When gallium impurity atoms dissolved in Pt-Al compound PtAl₂ (#225) (Δμ_i ≤ 0 and vacancy E_f ≥ 0 as the only bounds on the rich limits, no limits from other compounds) is calculated with RPBE on r2SCAN geometries (remark: the same calculation in r2SCAN missed its lab check), the equilibrium activation energy of diffusion by Al vacancies, from its most stable site (Pt-rich) is 1.64 eV and the equilibrium activation energy of diffusion by Al vacancies, from its most stable site (Al-rich) is 3.81 eV. We ran BEEF-vdW on rev-vdW-DF2 geometries on an ordered monolayer of the thiol C7H8S (R-SH → RS* + ½ H2, R = benzyl) on bare (111)-oriented silver surface (grafting density 4.63 molecules/nm², 2 per simulation cell) (remark: not checked against measurements) and found that its work function of the uncoated surface is 4.65 eV. We ran rev-vdW-DF2//r2SCAN+rVV10 on the reaction O-GaEt(OH)* + H2O → O-Ga(OH)2* + C2H6 (co-reactant's ligand exchange; following O-H* + GaEt3 → O-GaEt2* + C2H6 and then O-GaEt2* + H2O → O-GaEt(OH)* + C2H6; the grafted Ga is bonded to one O and one OH of the surface) on α-cristobalite SiO₂(101) slab with 4.9 single Si–OH groups per square nanometer of surface (lateral cell size 1.63 nm²) (remark: r2SCAN+rVV10 missed its lab check on barriers; a higher saddle may lie on the way) and found that its activation barrier (from the adsorbed state) is 1.83 eV, its transition-state energy (relative to the separated reactants) is 0.91 eV and its reverse barrier (from an intermediate) is 1.68 eV. We ran DD-PBE0 on HSE06 geometries on the (Ti_Hf + Va_O) complex in polar orthorhombic HfO₂ (#29) (charge +1, spin 1/2, on the O site with 4 Hf at a mean 2.18 Å, about C1 symmetry, nucleus: Hf with 7 O at 2.09 to 2.24 Å, 3.69 Å from the atom with the most spin) (remark: the electron may be partly the host's own) and found that its net spin on the atom (in its Voronoi cell) is 0.003 electrons. When a Ga atom (bonded to 4 O; 3.22 Å from the defect) at an O vacancy holding one H (charge +1; as H on metal; the missing O was bonded to 2 Ga and 1 Zn; nearest metals Ga at 1.7 Å, Zn at 2.2 Å, Ga at 2.2 Å, Zn at 2.8 Å and Ga at 3.2 Å) in amorphous In-Ga-Zn oxide (In:Ga:Zn = 2:3:1) is calculated with LAK on r2SCAN geometries (remark: such values missed their lab check; a learned potential made the glass; includes a lasting rearrangement of the glass), the quadrupole coupling C_Q of ⁷¹Ga is 14.8 MHz. When Ca on Ga's site next to a vacancy of Ga in wurtzite GaN (P63mc) (net spin 1 μB at charge -1 and 2 μB at charge -2, in a metastable form at charge -2) is calculated with HISS (remark: one charge is never the lowest (negative U); the pair isn't bound at some charges; such values missed their lab check), the emission width at 0 K (hole capture at charge -2) is 0.45 eV. We ran RPBE on r2SCAN geometries on substitutional W solute on the Hf site at the (0001) deformation fault (I2) in Hf (#194) (remark: not checked against measurements; a lower structure may be missing) and found that its segregation energy (on the site nearest the fault plane, negative if bound) is -0.211 eV. When NaCl (Fm-3m) (in shear on (001) along [110], other stresses relaxed) is calculated with r2SCAN meta-GGA, the distance between the Na-Cl neighbours that the load stretches most (at 0% shear strain) is 2.799 Å, the distance between the Na-Cl neighbours that the load stretches most (at 1.4% shear strain) is 2.799 Å, the distance between the Na-Cl neighbours that the load stretches most (at 3.5% shear strain) is 2.801 Å, the distance between the Na-Cl neighbours that the load stretches most (at 7% shear strain) is 2.807 Å, the distance between the Na-Cl neighbours that the load stretches most (at 10.5% shear strain) is 2.818 Å and the distance between the Na-Cl neighbours that the load stretches most (at 14% shear strain) is 2.833 Å. When a single Sn adatom at a type-A step edge (square microfacet) of Ni(111) is calculated with transition-state theory on r2SCAN+rVV10 with RPBE's prefactor (remark: this method missed its lab check on barriers), the rate per path of descending the step by a hop (25 °C) is 67000 s⁻¹, the rate per path of descending the step by a hop (100 °C) is 1.9e+06 s⁻¹, the rate per path of descending the step by a hop (250 °C) is 8.4e+07 s⁻¹ and the rate per path of descending the step by a hop (400 °C) is 6.9e+08 s⁻¹. We ran LAK on r2SCAN geometries on a Zn atom (bonded to 4 O; 3.86 Å from the defect) at interstitial H (charge -1; as H on metal; nearest metals Zn at 1.6 Å, In at 1.8 Å, Zn at 2.3 Å, Zn at 3.3 Å and In at 3.4 Å) in amorphous In-Zn oxide (In:Zn = 1:2) (remark: such values missed their lab check; a learned potential made the glass; usually not the lowest form at this charge; the sign means little, as η is near 1) and found that its quadrupole coupling C_Q of ⁶⁷Zn is -20.2 MHz. When the surface step CH₃OH* + Cl* → CH₃O* + HCl* on an Mo(110) slab carrying 8.9 preadsorbed Cl atoms per nm² (lateral cell area: 1.12 nm²) is calculated with rev-vdW-DF2 (remark: not checked against measurements; the layer rearranges into a higher form than its reference, and a lower one may exist), the reaction energy (each species adsorbed separately) is -0.12 eV. We ran r2SCAN meta-GGA on an O atom (bonded to 3 Ga; 3.07 Å from the defect) at an O vacancy (charge +2; the missing O was bonded to 3 Ga; nearest metals Ga at 2.2 Å, Ga at 2.2 Å, Ga at 2.8 Å, Ga at 2.9 Å and Ga at 3.5 Å) in a-InGaO (In:Ga = 1:1) (remark: not checked against measurements; a learned potential made the glass; without the cell's charged background, about 0.2 eV higher per unit of positive charge; with the core hole its sign may differ) and found that its initial-state O 1s binding-energy shift (relative to its element's mean in the defect-free film) is 0.39 eV and its initial-state O 1s binding-energy shift (relative to the same atom without the defect) is 0.05 eV. When the (Ag_Zn + Mg_Zn) complex in zinc oxide (ZnO) (charge 0, spin 1/2, about C1 symmetry, nucleus: Zn with 4 O at 1.96 to 1.99 Å, 3.06 Å from the atom with the most spin) is calculated with HSE06 hybrid DFT, the quadrupole coupling eQVzz/h of ⁶⁷Zn is 6.92 MHz, the field-gradient asymmetry η is 0.83, the net spin on the atom (in its Voronoi cell) is 0.003 electrons, the net s spin on the atom (in its PAW sphere) is -0.001 electrons, the net p spin on the atom (in its PAW sphere) is -0.001 electrons and the net d spin on the atom (in its PAW sphere) is 0.005 electrons. We ran RPBE on H at the Σ19 (331) symmetric tilt boundary about the [11̄0] axis in fcc Cu (solute coverage of one atom per 1.11 nm²) (remark: the same calculation in r2SCAN missed its lab check) and found that its segregation energy from an interstitial site in bulk Cu (negative if bound) (most stable site) is -0.20 eV. We ran r2SCAN+rVV10 on the reaction Si-C + HCl → Si-Cl + H-C of one molecule with one Si-C bond in a-SiCN:H with 21 at.% H (modeled as Si₄₆N₃₂C₂₆H₂₈) (at one 1.96 Å bond picked for a low transition state and as typical, with the attacked Si bonded to 2 N and 2 C, and the leaving C to 1 H and 3 Si at angles of 106°, 114° and 120° to the bond) (remark: not checked against measurements; the glass is a bond-switching model; this glass's gap and easiest reactions may be those of defects) and found that its energy of the molecule beside the bond before it reacts (relative to the free gas and the empty glass) is -0.57 eV. When the aqueous cleavage of the Si-O bond of Si-OH at a corner of the cube Si8O12, whose other corners bear H (a cluster model of SiO2) by acid hydrolysis with H3O⁺ (3 added explicit waters, c(etchant) = 1 mol/L, along the associative path) is calculated with ωB97M-V/SMD//B3LYP-D4 (remark: this method missed its lab check; probably too high, as the hydronium must stay beside the bond), the electronic energy of the reactant complex relative to the separated reactants is -31.1 kJ/mol, the electronic energy of the first transition state relative to the separated reactants (Si-O forms and 2 H transfers) is 28.3 kJ/mol, the electronic energy of the intermediate relative to the separated reactants (adduct) is 19.0 kJ/mol, the electronic energy of the second transition state relative to the separated reactants (Si-O breaks and 2 H transfers) is 27.9 kJ/mol and the electronic energy of the product complex relative to the separated reactants is -33.4 kJ/mol. We ran r2SCAN+rVV10//rev-vdW-DF2 on Ru(acac) adsorbed on Al/Ru-terminated RuAl(110) (acac: acetylacetonate) (remark: the same calculation in rev-vdW-DF2 missed its lab check; the slab's lower magnetic state isn't used) and found that its formation energy (against Ru(s), CH4(g), H2O(g) and H2(g)) is 5.47 eV. We ran rev-vdW-DF2 on the reaction HCOOH* → COOH* + H* on Ru(0001) precovered with 0.6 cymene per nm² (1.59 nm² cell, cymene: p-cymene) (remark: this method missed its lab check on clean surfaces' barriers; any barrier to entering the layer is left out) and found that its energy of the transition state relative to the gas-phase reactant is -0.53 eV. When the etch step (*Ge)2(*GeH)Ge(OH) + H2O(g) + NH3(g) → (*Ge)(*GeH)Ge(OH)2 + *GeH + NH3(g) (H2O breaking the Ge-Ge back bond, with NH3 as the proton's relay) on Ge(100)-(2×1):H with one H per dimer atom (1.28 nm² slab model) is calculated with HSE06-D3(BJ)//r2SCAN+rVV10 (remark: its k-points omit Γ, so the gap may be too wide), the lowest unoccupied level of the slab (after the step, with any gaseous product gone, relative to vacuum) is -3.52 eV. We ran optB88-vdW//rev-vdW-DF2 on the reaction TaBr5(g) + 4/3 (CH3)2NNH2(g) → TaN(s) + CH3NCH2(g) + 2/3 HCN(g) + 5 HBr(g) (remark: this method missed its lab check, putting depositions too far uphill) and found that its electronic reaction energy is 3.00 eV, its reaction free energy with each gas at 1 bar (200 °C) is -0.57 eV, its reaction free energy with each gas at 1 bar (300 °C) is -1.17 eV and its reaction free energy with each gas at 1 bar (400 °C) is -1.76 eV. We ran PBEsol on HSE06 geometries on Mo_Si in 4H-SiC (4H polytype, charge +1, spin 1/2, on the quasi-cubic site of Si, about Cs symmetry, nucleus: C with 4 Si at 1.87 to 1.89 Å, 4.37 Å from the atom with the most spin, mean of 2 alike) (remark: a mean over unlike nuclei or directions) and found that its isotropic ¹³C hyperfine coupling a is 3.28 MHz, its axial ¹³C hyperfine coupling b (A∥ = a + 2b) is 0.41 MHz and its net spin on the atom (in its Voronoi cell) is 0.003 electrons. We ran ωB97M-V/SMD//B3LYP-D4 with no outer waters on aqueous [Ge(C4H3O5)(OH)3]²⁻ (trigonal bipyramidal, singlet, ligand bound by 1 alcohol O and 1 carboxyl O; ligand, in any protonation state: L-malate) and found that its HOMO energy is -9.545 eV, its LUMO energy (may be a diffuse state) is 0.842 eV, its continuum solvation energy is -790.9 kJ/mol and its dipole moment (about the center of mass) is 8.78 D. We ran HSE06 on r2SCAN geometries on the recoil ejection of F from the surface of H-terminated Si(111) (one H per surface Si) after addition of 5.2 HF per nm² (outward normal impulse on an outermost fluorine atom bound to 1 surface silicon atom, 1.15 nm² simulation cell at 0 K) (remark: the same calculation in r2SCAN missed its lab check on differences between elements' cohesive energies) and found that its frozen-atom removal energy (to take neutral F far away with every atom frozen) is 6.63 eV. When the removal of one surface atom as In(g) on O/InP(110) with 12.2 O atoms nm⁻² adsorbed on the originally clean surface (A = 1.47 nm² per surface cell) is calculated with RPBE//r2SCAN+rVV10 (remark: not checked against measurements; a rebuilt layer, which a real surface needn't reach; an upper bound), the removal energy (at the easiest site found, with any ligands taken from the surface) is 3.85 eV.